First-principles data

[r²SCAN] Mn substituting for Al at the Σ5 (310)[001] symmetric tilt grain boundary in CsCl-type NiAl, one solute atom per 0.78 nm² (remark: not checked against measurements): energy change on moving the solute from a substitutional site in bulk NiAl to the most stable segregation site = -0.14 eV
[HSE06 on r2SCAN geometries] amorphous Ga2O3 (a-Ga2O3), O atom (bonded to 3 Ga; 3.29 Å from the defect) at an O vacancy holding one H (charge -1; as H on metal; the missing O was bonded to 3 Ga; nearest metals Ga at 1.7 Å, Ga at 1.9 Å, Ga at 2.3 Å, Ga at 3.4 Å and Ga at 3.6 Å) (remark: such values missed their lab check; a learned potential made the glass; metals trap two of the electrons, and in HSE06 such forms are almost never as stable as charge +1): ¹⁷O quadrupole coupling constant (C_Q) = 4.96 MHz
[RPBE//rev-vdW-DF2] *CH2CH → *CH2C + *H over Mo(111): barrier height from the adsorbed reactant to the transition state = 0.41 eV
[transition-state theory on r2SCAN+rVV10] amorphous Si3N4, surface groups: 4.3 NH2/nm² + 4.3 NH/nm², RuO4 adsorbed on a full inhibitor layer of hexafluoroacetylacetone (enol) (bound by Hhfac + NH2* → C5HO2F6* + NH3; 1.7 per nm²), 1.16 nm² surface unit cell, gas-phase pressure of 10 Pa (remark: not checked against measurements; one patch of a glass that a learned potential made; the slab has a lower form; with estimated vibrations): log10 of the equilibrium fractional coverage by the intact molecule at 250 °C, ignoring reactions = -7.5
[LAK on r2SCAN geometries] InGaZnO4 (amorphous, low density, 5.53 g/cm³), Zn atom (bonded to 4 O; 2.36 Å from the defect) at interstitial H (charge +1; as a hydroxyl; nearest metals Zn at 2.4 Å, Zn at 2.4 Å, Zn at 2.4 Å, Ga at 2.4 Å and In at 2.7 Å) (remark: such values missed their lab check; a learned potential made the glass): C_Q (e²qQ/h) of ⁶⁷Zn = 23.5 MHz
[r2SCAN ΔSCF on r2SCAN+rVV10 geometries] a-SiO2 (4.1 OH/nm²), surface O atom (bonded to Si, and to Xe of the adsorbate; accepting an H bond from O; 0.7 Å below the adsorbate-free surface's top heavy atom) beside reacted XeF2 (split into FXe (on O) and F (on Si)), θ = 0.69 nm⁻² (remark: its lab check passed, but had no case like this; one small patch, and a learned potential made the glass; the surface is metastable, as it has a lower form; other products may be lower): O 1s core-level binding energy (CLBE, from the surface's pre-adsorption vacuum level, aligned to one measured peak) = 537.31 eV, O 1s chemical shift referenced to the substrate's own O 1s line = -0.89 eV, initial-state O 1s chemical shift referenced to the substrate signal = 0.03 eV, O 1s XPS shift due to final-state effects, measured from the substrate's own peak = -0.92 eV
[ωB97X-D3(BJ)] oxidative addition reaction RhCl(PF3)2 + H2 → RhH2Cl(PF3)2 in the gas phase: Rh Hirshfeld charge (first reactant) = 0.13 e, length of the H-H bond of the second reactant that undergoes reaction = 0.76 Å, bond order (Mayer) of the second reactant's H-H bond involved in the reaction = 1.00
[r²SCAN] B at the Σ3 (111)[1-10] symmetric tilt grain boundary in fcc Cu, one solute atom per 0.66 nm² (remark: only its sign was checked against measurements): free-surface minus interface segregation energy per solute atom (Rice-Wang, negative = embrittling), with the most stable site on either fracture surface = -0.37 eV, ΔW_sep (solute at its lowest-energy fracture-surface site) = -0.09 J m-2
[PBEsol on HSE06 geometries] diamond cubic Si, Sb–vacancy complex (Sb_Si–Va_Si), 0 charge state, S = 1/2, symmetry close to Cs (remark: the ground state is unsure): total antimony spin population = 0.02 electrons, total silicon spin population = 0.98 electrons
[r2SCAN + Kubo-Greenwood on PBEsol geometries] AuAl (amorphous), quenched from the melt, no thermal motion (remark: this method missed its lab check on glasses; a learned potential made the glass): resistivity at 0 K = 93.0 μΩ cm
[r2SCAN+rVV10] unsupported (011) nanosheet comprising 8 cationic layers of orthorhombic Pca21-HfO2, c-axis polarization, 1 H2O added to each side of the slab, in-plane cell area 37 Å² (remark: not checked against measurements): avg. cation Bader charge, cation layer no. 1 from positive polar face = 2.61 e, avg. cation Bader charge, cation layer no. 2 from positive polar face = 2.66 e, avg. cation Bader charge, cation layer no. 3 from positive polar face = 2.65 e, avg. cation Bader charge, cation layer no. 4 from positive polar face = 2.66 e, avg. cation Bader charge, cation layer no. 5 from positive polar face = 2.66 e, avg. cation Bader charge, cation layer no. 6 from positive polar face = 2.66 e
[r2SCAN with spin–orbit coupling] LuRuGe (Pnma), r2SCAN structure, axes b < a < c: ballistic conductance per unit area across the (111) plane = 0.553 ×10¹⁵ S/m²
[transition-state theory with Eckart tunneling on PBE0-D3(BJ)//ωB97X-D3(BJ)] gas-phase ligand exchange between SiF4 and Al(CH3)3 to form SiF3CH3 and Al(CH3)2F (remark: not checked against measurements): common logarithm of the high-pressure limiting rate coefficient in cm³ molecule⁻¹ s⁻¹ at 100 °C = -18.5, common logarithm of the high-pressure limiting rate coefficient in cm³ molecule⁻¹ s⁻¹ at 200 °C = -17.6, common logarithm of the high-pressure limiting rate coefficient in cm³ molecule⁻¹ s⁻¹ at 300 °C = -17.0, common logarithm of the high-pressure limiting rate coefficient in cm³ molecule⁻¹ s⁻¹ at 400 °C = -16.5
[RPBE//rev-vdW-DF2] SiH4 on Cl-covered, Si-terminated TiSi2(111) (C54 phase, Cl coverage 10.3 nm⁻²), lateral cell area: 1.36 nm² (remark: the layer has a lower arrangement that the search missed; may include a further rebuilding of the surface; a rough estimate, and no saddle; the path's top lies elsewhere): energy cost of forcing the molecule through the layer, with respect to the gas = 1.44 eV
[RPBE//rev-vdW-DF2] reaction Ir(EtCp)(chd)* → Ir(cyclo[C(CHCH3)CHCHCHCH])(chd)* + H* on Ir(111) precovered with 7.4 O per nm², 1.61 nm² cell, chd: 1,3-cyclohexadiene (remark: includes a transfer of charge that depends on the cell, and is probably overstated; an adsorbed state may be short-lived; the barrier may be too high, as the path starts above the reactants' lowest state; the reactant is unbound in this method, so this means little): barrier height from the adsorbed reactant to the transition state = 1.69 eV
[r2SCAN+rVV10] zinc- and zirconium-codoped wurtzite AlN, with 12.5% and 12.5% of cation sites occupied, respectively, cell and ions relaxed to zero stress, one Al36Zn6Zr6N48 SQS cell, single ferroelectric domain (remark: not checked against measurements): piezoelectric constant e33 = 2.17 C m⁻², piezoelectric constant e31 = -0.76 C m⁻², piezoelectric constant e15 = -0.30 C m⁻², effective piezoelectric stress coefficient e31,f of a clamped film = -1.71 C m⁻²